Simulation summary

Q: What does r2SCAN meta-GGA give for a neutral vacant vanadium site (next to 2 Rh and 6 V) in RhV8 [I4/mmm, no. 139] (27-atom cell)?
A: The density of states within about 0.4 eV of the Fermi level is 1.182 states/eV per atom.

Q: What does GW (G0W0@r2SCAN) give for Ta-site Ga in ferroelectric LiO3Ta [R3c, no. 161] (12.5% Ga)?
A: The calculated widest gap near the Fermi level is 3.236 eV and the calculated gap between filled and empty levels is 1.660 eV.
In experiments on undoped LiO3Ta (R3c), the band gap is 4.7 eV.

Q: What does r2SCAN meta-GGA give for a neutral vacant La site (next to 4 Bi and 8 La) in BiLa6Sn [P4/mmm, no. 123] (32-atom cell)?
A: The density of states within about 0.4 eV of the Fermi level is 1.213 states/eV per atom.

Task: estimate the r2SCAN meta-GGA result for the CoGa2 (010) surface [Cmcm, no. 63] (12.6 Å film).
Answer: density of states within about 0.2 eV of the Fermi level 0.385 states/eV per atom

Task: estimate the r2SCAN meta-GGA result for the Al3BN2P2 (11-20) surface [P3m1, no. 156] (8.2 Å film).
Answer: surface energy 0.60 J/m²

Q: What does BEEF-vdW give for the Au3Cu2 (110) surface [I4/mmm, no. 139] (8.0 Å film)?
A: The density of states within about 0.2 eV of the Fermi level is 0.289 states/eV per atom.

Task: estimate the DFT (PBEsol) result for Cr-site Ca in Cr2Ti [Fd-3m, no. 227] (1 in 16).
Answer: density of states within about 0.4 eV of the Fermi level 0.954 states/eV per atom

Task: estimate the DFT (PBEsol) result for Fe2OsP4Ru [Pm, no. 6].
Answer: bulk modulus 239 GPa

Q: What does PET-MAD-S 1.6 (machine-learned potential) give for PbSSe5Sn4 [C2/m, no. 12]?
A: The transverse speed of sound in a polycrystal is 1.828 km/s and the elastic Debye temperature is 200.7 K.

Task: estimate the MS-B86bl result for vanadium-site Fe in CV2 [P-3m1, no. 164] (1 in 18).
Answer: density of states within about 0.4 eV of the Fermi level 0.575 states/eV per atom

Task: estimate the DFT (PBEsol) result for the BiO2Sc2 (101) surface [I4/mmm, no. 139] (10.5 Å film).
Answer: surface energy 0.97 J/m²

Task: estimate the HSE06 hybrid DFT result for the HgMgTe3Zn (010) surface [Cm, no. 8] (8.9 Å film).
Answer: ionization potential 5.83 eV

Task: estimate the DFT (PBEsol) result for Ga3NiRh2 [P4/mmm, no. 123].
Answer: formation energy -0.59 eV per atom

Task: estimate the r2SCAN meta-GGA result for Mg8SrZn4 [I4/mmm, no. 139].
Answer: density of states within about 0.4 eV of the Fermi level 0.376 states/eV per atom

Task: estimate the r2SCAN meta-GGA result for the (110) surface of Ti2FeIn [P4/mmm] (8.2 Å film).
Answer: mean distance to the nearest neighbour 2.576 Å, distance between the film's outermost nuclei 6.721 Å and shortest distance between two atoms 2.359 Å

Task: estimate the r2SCAN meta-GGA result for the Ir2MgY3 (101) surface [P4/mmm, no. 123] (9.9 Å film).
Answer: mean distance to the nearest neighbour 2.850 Å, distance between the film's outermost nuclei 8.428 Å and shortest distance between two atoms 2.642 Å

Q: What does r2SCAN meta-GGA give for Nb3Pt2W3 [P-4m2, no. 115]?
A: The density of states within about 0.4 eV of the Fermi level is 0.988 states/eV per atom.

Task: estimate the DFT-LDA result for AgBaSbSe3 [P2_1/m, no. 11].
Answer: hole mass (harmonic mean over directions) 0.854 m_e

Q: What does r2SCAN meta-GGA give for Cs3RbIr2Cl2Br10 [Pmm2]?
A: The density of states within about 0.4 eV of the Fermi level is 0.535 states/eV per atom, the spin polarisation near the Fermi level is -52.32 %, the largest spin moment on one atom is 0.634 μB and the energy of mixing from Cs2IrClBr5 and Rb2IrClBr5 in the I4mm structure is -0.238 meV/atom.

Task: estimate the HSE12s result for a neutral vacant Ga site in FeGaInO4 [Imma, no. 74] (28-atom cell).
Answer: net spin moment of the cell 19 μB and largest spin moment on one atom 4.205 μB

Q: What does HSE06 hybrid DFT give for the Ga2MgN4Si (100) surface [I-42m, no. 121] (11.4 Å film)?
A: The calculated smallest direct gap is 1.072 eV.

Q: What does r2SCAN meta-GGA give for BaNiGe2 [P21/m]?
A: The density of states within about 0.4 eV of the Fermi level is 0.575 states/eV per atom.

Q: What does r2SCAN meta-GGA give for the Nb10Ta (110) surface [C2/m, no. 12] (9.6 Å film)?
A: The mean distance to the nearest neighbour is 2.690 Å, the distance between the film's outermost nuclei is 8.922 Å and the shortest distance between two atoms is 2.608 Å.

Q: What does r2SCANh+SOC give for Bi4MgSr2Zn [C2, no. 5]?
A: The calculated widest gap near the Fermi level is 0.465 eV and the calculated gap between filled and empty levels is 0.465 eV.